compound & symmetry & theory & polycrystalline transverse sound velocity [km s⁻¹] & Debye temperature (elastic) [K] \\
\hline
Hf3TiN4 & Pm-3m & LDA & 3.868 & 579.5 \\
ordered Sn$_{0.375}$Si$_{0.5}$Ge$_{0.125}$ & R3 & SevenNet-0 (machine-learned potential) & 1.783 & 207.4 \\
In$_3$PSb$_2$ & Pmm2 & SevenNet-l3i5 (machine-learned potential) & 1.833 & 190.7 \\
CdZn$_5$Te$_2$SSe$_3$ & Cm & PET-OMAD-S (machine-learned potential) & 2.095 & 240.1 \\
Mg$_2$Bi$_3$SbO$_{12}$ & Cmm2 & PBEsol & 3.062 & 438.9 \\
SrCa7 & P-6m2 & PBEsol & 2.305 & 219.4 \\
TiVNb$_2$O$_8$ & C222 & SevenNet-l3i5 (machine-learned potential) & 2.654 & 381.1 \\
InGa3N4 & P-43m & PET-MAD-S 1.6 (machine-learned potential) & 3.797 & 544.6 \\
ordered NaBr$_{0.5}$Cl$_{0.5}$ & P4/mmm & PBEsol & 2.209 & 253.6 \\
Sc$_8$AlInN$_{10}$ & P2/m & PET-OMAD-S (machine-learned potential) & 5.407 & 799.6 \\
In$_4$AsPN$_2$ & P-42m & PBEsol & 2.279 & 278.0 \\
Cd12S10TeSe & P1 & Stillinger-Weber (force field) & 2.741 & 306.2 \\
GeC3Si12 & R3 & PET-MAD-S 1.6 (machine-learned potential) & 4.719 & 636.7 \\
Sc$_2$InAlGaN$_5$ & Cm & PET-OMAD-S+D3(BJ) (machine-learned potential) & 4.588 & 694.9 \\
MgZnIn4S8 & F-43m & PBE & 2.465 & 290.9 \\
In$_4$AlGa$_3$P$_8$ & P3m1 & MACE-MPA-0 (machine-learned potential) & 2.890 & 334.3 \\
Zn$_2$Sn$_2$As$_3$P & C2 & MACE-MPA-0+D3(BJ) (machine-learned potential) & 2.280 & 262.0 \\
Cd6SeSTe4 & P3, no. 143 & PET-OMat-S+D3(BJ) (machine-learned potential) & 1.492 & 157.9 \\
Li$_4$Al$_3$GaC$_4$ & P-43m & PET-OMAD-S (machine-learned potential) & 6.253 & 953.0 \\
HfZr5C2N4 & Pm & PET-OMat-S (machine-learned potential) & 4.281 & 611.0 \\
LaScTaNbO$_8$ & C2 & LDA & 2.934 & 430.4 \\
Cs2Ga2Te3S & P1 & PET-OMat-S+D3(BJ) (machine-learned potential) & 1.051 & 104.2 \\
Li18Si5Ge3 & P3m1 & PET-OMat-S (machine-learned potential) & 3.712 & 493.1 \\
IrPtRh$_4$Co$_6$ & P1 & PET-OMat-S (machine-learned potential) & 2.763 & 389.9 \\
AlB$_3$P$_4$ & P-43m & SevenNet-l3i5 (machine-learned potential) & 5.386 & 763.1 \\
Mg$_2$Zn$_2$SiGeS$_8$ & C2/m & MACE-MPA-0 (machine-learned potential) & 2.683 & 334.1 \\
ordered AgI$_{0.75}$Br$_{0.25}$ & Pm-3m & vdW-DF2 & 1.321 & 139.8 \\
Mg3Zn2CdS3Se3 & P31m & SevenNet-0 (machine-learned potential) & 2.270 & 261.6 \\
Sc$_2$TiSiO$_7$ & Cm & MACE-MPA-0 (machine-learned potential) & 4.193 & 599.4 \\
Ni12Al2BiSb & Fmm2 & MACE-MPA-0 (machine-learned potential) & 2.476 & 358.4 \\
Zr$_2$CN & P4/mmm & PBEsol & 5.107 & 728.7 \\
MgZnScAl$_3$O$_8$ & R3m & rigid-ion Morse (force field) & 4.503 & 695.8 \\